DFT results

Zr5RuSb3 [P63/mcm], r2SCAN-relaxed structure by DFT-PBEsol → resistivity–mean free path product for transport along a, constant-λ approximation 26.0 ×10⁻¹⁶ Ω m², ρ₀λ product along c (constant mean free path approximation) 13.4 ×10⁻¹⁶ Ω m², resistivity-mean free path product ρλ in the constant-λ approximation (from the orientationally averaged conductivity) 19.8 ×10⁻¹⁶ Ω m²
CH4(ads) on I-precovered Ir(111) with an I areal density of 5.8 × 10^14 cm⁻², A = 1.03 nm² by rev-vdW-DF2 → net QTAIM charge on the adsorbate -0.03 e, ΔΦ_ads 0.00 eV, highest-frequency harmonic mode of the adsorbate 3045 cm⁻¹
O vacancy near the interface of Hf0.5Zr0.5O2/SiO2 on the Si(001) substrate, SiO2 side of interface 1 between the upper Si(001) surface and amorphous SiO2, depth 2.2 Å, site coordinated to 2 Si by DFT-HSE06 (remark: one site in one model; one charge is only metastable; not converged with the cell's size; this method missed its lab check; includes rebonding) → energy level above the valence band of silicon for a vertical change of charge state from +1 to 0 1.45 eV, Franck-Condon shift in the final state of the +1 → 0 charge transition 2.32 eV, total mass-weighted displacement, +1/0 19.1 amu^½ Å
the second transition state in the aqueous oxidation of the Ge-Si bond of Ge(SiH3)(OH)2-SiH3 (a cluster model of SiGe) by H2SO5, 3 further explicit waters, etchant at 1 mol/L, its parts already together, multistep oxidation; at this point: Si-O forms, Ge-Si breaks, O-O breaks and H transfer by ωB97M-V/SMD//B3LYP-D4 → Ge-Si Wiberg bond order (bond to the leaving group) 0.71, intrinsic atomic orbital partial charge on the central germanium atom 0.93 e, IAO atomic charge on the departing Si atom 0.45 e
InP:Be (F-43m, N_Be = 7.3×10²⁰ cm⁻³, 3.7% of In sites), periodic dopants (q = 0), undoped r2SCAN+rVV10 cell by DFT-r2SCAN (remark: the same calculation in HSE06 missed its lab check) → rigid-band optical mass change on switching on spin-orbit coupling (undoped host at the same hole concentration) 7 %
one NO molecule on suspended single-layer h-BN with a tetravacancy (one N plus its three neighbors) whose 6 edge atoms are substituted with O, in its physisorption well on the way out by rev-vdW-DF2 on r2SCAN+rVV10 geometries → net spin magnetisation 1 μ_B
the reaction N(CH3)3* → CH3N(CH2)CH3* + H* on Co(0001) by rev-vdW-DF2 (remark: not checked against measurements) → reaction energy at infinite separation of the adsorbed species -0.13 eV
the gas-phase oxidative addition Ir(CH2CHCH2)(CO)3 + Si2H6 → Ir(CH2CHCH2)(SiH3)2(CO)3 by ωB97X-D3(BJ) → q_Hirshfeld(Ir) in the product 0.02 e
the reaction Mo((CH3)3CN)* → MoN* + CH3C(CH3)CH3* on Mo/N-terminated β-Mo2N(001) by r2SCAN+rVV10//rev-vdW-DF2 (remark: the same calculation in rev-vdW-DF2 missed its lab check; the program warned about an electronic state; the barrier may be too low, as DFT didn't follow the whole path) → activation barrier relative to the adsorbed reactant 1.66 eV
single iridium adatom on tantalum (110) subjected to 1.5% in-plane biaxial compression by r2SCAN+rVV10 → distance to the closest Ta atom at the transition state for the easiest surface hop 2.40 Å, adatom z coordinate at the saddle point of the easiest hop, with the clean surface's topmost atom at z = 0 1.81 Å, Bader charge in the transition state (TS) of the easiest hop -1.14 e, abs(μ_spin) on the adatom (Hirshfeld, easiest-hop saddle) 0.00 μ_B
GaN, Si_{Ga}–V_{N} pair, total magnetization (μB): 1 for q = +3, 0 for q = +2, metastable minimum for q = +2 by DFT-r2SCAN (remark: one charge is never the lowest (negative U); the pair isn't bound at some charges; one charge would lose its carrier to a band; such values missed their lab check) → effective phonon frequency ħΩ for charge state +3 in the +3/+2 configuration coordinate diagram 21 meV, ΔE_rel at q = +2, initial geometry q = +3 0.92 eV, Huang–Rhys factor in charge state +2, starting from the geometry of charge state +3 33, effective phonon frequency ħΩ for charge state +2 in the +3/+2 configuration coordinate diagram 25 meV, luminescence band width at 0 K for capture of an electron by the defect with charge +3 0.41 eV
vacant S site near the interface between a monolayer of MoS2 and its h-BN overlayer, 1.5 Å into monolayer MoS2 from interface 2, site bonded to 3 Mo by HSE06+D3(BJ) (remark: one site in one model; one charge is only metastable; not converged with the cell's size; a broken-symmetry spin state; this method missed its lab check) → vertical level above valence band of monolayer MoS2 (charge -1 to -2) 2.30 eV, Franck-Condon shift in the final state of the -1 → -2 charge transition 0.09 eV, vertical level above valence band of monolayer MoS2 (charge -2 to -1) 2.12 eV, Franck-Condon shift in the final state of the -2 → -1 charge transition 0.08 eV, total mass-weighted displacement, -1/-2 3.3 amu^½ Å
β-Si3N4(0001) surface terminated with 6.0 NH2 and 6.0 NH per nm², band of the rock of CH3 bonded to Si (the highest in wavenumber of 3 such; 3 modes per cell) at the reacting site after the step N-H* + SiMe3Cl → N-SiMe3* + HCl, simulation cell of 1.5 nm² by r2SCAN+rVV10 (remark: such values missed their lab check in r2SCAN+rVV10; the product may have lower forms) → harmonic vibrational frequency of the band's lowest mode 847 cm⁻¹, position of the band's highest-lying mode in the harmonic approximation 874 cm⁻¹, harmonic vibrational frequency for an electric field normal to the surface 866 cm⁻¹, band position (harmonic, electric vector parallel to the surface) 856 cm⁻¹
clean (-111)-oriented monoclinic ZrO2 surface, C atom (bonded to 3 H and N; C-N 1.45 Å; one of 7 alike) of intact adsorbed Hf(NMe2)4, coverage = 0.75/nm2 by r2SCAN on r2SCAN+rVV10 geometries → ground-state partial charge on C from Bader analysis 0.37 e, Bader atomic charge q(C) in the core-hole final state, hole charge counted -0.76 e, Bader electron gain ΔN of the adsorbate in response to core ionization (overestimates the transferred charge) 0.16, initial-state C 1s CLS range over like atoms (max − min) 0.23 eV
a-InGaZnO4 at a low density of 5.24 g/cm³, In atom (bonded to 6 O; 3.02 Å from the defect) at an O vacancy holding two H (charge +2; as one H on metal and a hydroxyl; the missing O was bonded to 2 Ga and 1 Zn; nearest metals Ga at 1.9 Å, Ga at 1.9 Å, Zn at 2.6 Å, In at 3.6 Å and Ga at 3.8 Å) by LAK on r2SCAN geometries (remark: such values missed their lab check, which had only other elements; a learned potential made the glass) → ¹¹⁵In quadrupole coupling C_Q (eQV_zz/h) -282 MHz
α-quartz SiO2 [P3221], vacancy of O next to a vacancy of O, charge +1, spin 1/2, about C1 symmetry, nucleus: O with 2 Si at 1.61 to 1.62 Å, 3.41 Å from the atom with the most spin by PBEsol on HSE06 geometries (remark: this charge is never the stable one) → ¹⁷O hyperfine coupling (Axx + Ayy + Azz)/3 -12.7 MHz, anisotropic part b of the ¹⁷O hyperfine interaction (A∥ = a_iso + 2b) -1.56 MHz, quadrupolar coupling constant χ of oxygen-17 -5.12 MHz, net unpaired spin inside the atomic Voronoi polyhedron 0.009 electrons
amorphous In-Zn oxide (In:Zn = 1:3), Zn atom (bonded to 4 O at 1.91 to 2.01 Å), defect-free, quenched sample 3 by r2SCAN with semicore states (remark: such values missed their lab check; a learned potential made the glass) → electric quadrupole interaction constant C_Q(⁶⁷Zn) 22.2 MHz
gas-phase reaction SiBrI3 → SiI3 + Br by PBE0-D3(BJ) (remark: not checked against measurements) → molar enthalpy of reaction at 298 K 336.5 kJ mol⁻¹, ΔS_rxn (298 K, 1 bar) 143 J/(mol K)
wurtzite AlN with In on 16.7% of the cation sites, (0001) film at 0% biaxial strain, one quasi-random Al40In8N48 cell by r2SCAN+rVV10 (remark: not checked against measurements) → cell length a 3.172 Å, lattice constant c 5.101 Å
the gas-phase ion-pair formation e⁻ + SnMeBr3 → SnMeBr2⁺ + Br⁻ + e⁻ by PBE0-D3(BJ)//ωB97X-D3(BJ) (remark: not checked against measurements) → minimum energy thermochemically required for the reaction at 0 K 7.47 eV
one Ne atom on free-standing graphene with a 21.8° tilt boundary of pentagons and heptagons by rev-vdW-DF2 on r2SCAN+rVV10 geometries (remark: r2SCAN+rVV10 missed its lab check on the few such cases measured; partly strain, at r2SCAN+rVV10's lattice constant) → permeation transition-state energy relative to the gas phase 12.53 eV, through-plane migration barrier (physisorbed state → TS) 12.57 eV
a-InGaZnO (In:Ga:Zn = 1:2:1), Ga atom (bonded to 6 O; 3.80 Å from the defect) at an O vacancy holding one H (charge +1; as H on metal; the missing O was bonded to 1 In, 2 Ga and 1 Zn; nearest metals Ga at 1.8 Å, In at 2.0 Å, Ga at 2.5 Å, Zn at 2.6 Å and Ga at 3.7 Å) by DFT-r2SCAN (remark: not checked against measurements; a learned potential made the glass; without the cell's charged background, about 0.2 eV higher per unit of positive charge; with the core hole its sign may differ) → initial-state gallium 1s core-electron binding energy minus its mean value in the film without defects -0.44 eV, initial-state Ga 1s core-level binding energy shift relative to the same atom in the defect-free structure 0.06 eV
cubic Laves phase Al2La by r2SCAN with spin–orbit coupling (remark: not checked against measurements) → electron-phonon coupling strength λ 0.658, electron–phonon transport coupling parameter 0.632, Allen-Dynes logarithmic average phonon frequency 15.0 meV
the gas-phase reaction MoOCl4 + cyclo[CH2SiH2CH2SiH2] → MoO(CH2SiH2CH2SiH2Cl)Cl3, second reactant: a molecular model of a carbosilane ring of two Si; surface modeled: a low-k organosilicate by PBE0-D3(BJ)//ωB97X-D3(BJ) (ωB97X-V for some structures) (remark: not checked against measurements) → activation enthalpy ΔH‡ at 298 K for the singlet pathway from isolated reactants 101.1 kJ mol⁻¹